Simulation summary

gaseous ZrCl3(dmp), name: trichloro(3-dimethylaminopropyl)zirconium | binary-encounter-Bethe (BEB) theory on Hartree-Fock orbitals with an ωB97M-V threshold (remark: not checked against measurements; Hartree-Fock's electronic state may differ from DFT's) | maximum total electron-impact ionization cross section: 27.4 Å² | electron energy at the ionization cross section maximum: 75 eV
gaseous MoO(OMe)2, name: dimethoxooxomolybdenum | binary-encounter-Bethe (BEB) theory on Hartree-Fock orbitals with an ωB97M-V threshold (remark: not checked against measurements; Hartree-Fock's electronic state may differ from DFT's; a ground state's spin is unsure) | maximum total electron-impact ionization cross section: 14.3 Å² | electron energy at the ionization cross section maximum: 86 eV
gaseous Ni(C2H4)(CO)3, name: tricarbonyl(ethylene)nickel | binary-encounter-Bethe (BEB) theory on Hartree-Fock orbitals with an ωB97M-V threshold (remark: not checked against measurements; its ionization threshold is unsure; Hartree-Fock's electronic state may differ from DFT's) | maximum total electron-impact ionization cross section: 15.2 Å² | electron energy at the ionization cross section maximum: 102 eV
gaseous SiHBrI2, name: bromodiiodosilane | binary-encounter-Bethe (BEB) theory on Hartree-Fock orbitals with an ωB97M-V threshold (remark: not checked against measurements) | maximum total electron-impact ionization cross section: 17.1 Å² | electron energy at the ionization cross section maximum: 58 eV
gaseous MoCl3Br, name: bromotrichloromolybdenum | binary-encounter-Bethe (BEB) theory on Hartree-Fock orbitals with an ωB97M-V threshold (remark: not checked against measurements; Hartree-Fock's electronic state may differ from DFT's) | maximum total electron-impact ionization cross section: 16.5 Å² | electron energy at the ionization cross section maximum: 72 eV
gaseous GeH3(NHMe), name: (methylamino)germane | binary-encounter-Bethe (BEB) theory on Hartree-Fock orbitals with an ωB97M-V threshold (remark: not checked against measurements) | maximum total electron-impact ionization cross section: 9.72 Å² | electron energy at the ionization cross section maximum: 70 eV
gaseous BCl2(Me-amd), name: dichloro(N,N'-dimethylacetamidinato)borane | binary-encounter-Bethe (BEB) theory on Hartree-Fock orbitals with an ωB97M-V threshold (remark: not checked against measurements) | maximum total electron-impact ionization cross section: 21.3 Å² | electron energy at the ionization cross section maximum: 76 eV
gaseous Si(SiH3)2, name: bis(silyl)silicon | binary-encounter-Bethe (BEB) theory on Hartree-Fock orbitals with an ωB97M-V threshold (remark: not checked against measurements) | maximum total electron-impact ionization cross section: 13.1 Å² | electron energy at the ionization cross section maximum: 55 eV